Computed values

DFT (r2SCAN) gives Pt migration by the interstitial mechanism in Ti2N in P42/mnm a magnetic moment of Pt in the lowest-energy state of 0.0 Bohr magnetons, a defect-induced volume change upon relaxation, lowest-energy state of 16.7 Å^3, a minimum Pt-Ti distance in the ground state of 2.33 angstrom and a minimum Pt-N distance in the ground state of 2.69 angstrom.